Computed values

## amorphous HfO2 surface with an OH density of 6.7 nm⁻², reaction O-H* + HfCl4 → O-HfCl3* + HCl at a full inhibitor layer of imidazole (bound by imidazole + OH* → C3H3N2* + H2O; 3.3 per nm²), 1.19 nm² supercell
ωB97M-V//r2SCAN+rVV10 results
remark: not checked against measurements; one patch of a glass that a learned potential made
adsorbed-product state energy with respect to the isolated reactants: -1.30 eV

## amorphous SiO2 surface with an OH density of 4.1 nm⁻², HfCl4 adsorbed on a full inhibitor layer of phenylphosphonic acid (bound by PhPO3H2 + OH* → PC6H6O3* + H2O; 3.4 per nm²), less one molecule per cell,, 1.45 nm² supercell
ωB97M-V//r2SCAN+rVV10 results
remark: not checked against measurements; one patch of a glass that a learned potential made; the slab has a lower form
adsorption energy for molecular (undissociated) adsorption, negative if favorable: -2.00 eV

## bare cobalt(0001), reaction C6H9* + H2 → hexyne + H* at a full inhibitor layer of 3-hexyne (bound by hexyne → C6H9* + ½ H2; 3.4 per nm²), in-plane cell area 1.47 nm², pressure of the gas 10 Pa
transition-state theory on rev-vdW-DF2//r2SCAN+rVV10 results
remark: r2SCAN+rVV10 missed its lab check on layers' densities and losses; a higher saddle may lie on the way; a lower path may exist; the loss may only thin the layer
log10(r_net / s⁻¹) per site at 150 °C, competing reactions neglected: -2.9
log10(r_net / s⁻¹) per site at 250 °C, competing reactions neglected: -0.6
log10(r_net / s⁻¹) per site at 350 °C, competing reactions neglected: 1.0
log10(r_net / s⁻¹) per site at 450 °C, competing reactions neglected: 2.0

## amorphous InGaZnO4 surface with an OH density of 6.9 nm⁻², bis(ethylcyclopentadienyl)ruthenium adsorbed on a full inhibitor layer of aniline (bound by aniline + OH* → C6H6N* + H2O; 4.3 per nm²), less one molecule per cell,, in-plane cell area 1.16 nm², pressure of the gas 10 Pa
transition-state theory on rev-vdW-DF2//r2SCAN+rVV10 results
remark: not checked against measurements; crowded by its periodic images; one patch of a glass that a learned potential made; the slab has a lower form; with estimated vibrations
log10 of the equilibrium fractional coverage by the intact molecule at 250 °C, ignoring reactions: -7.1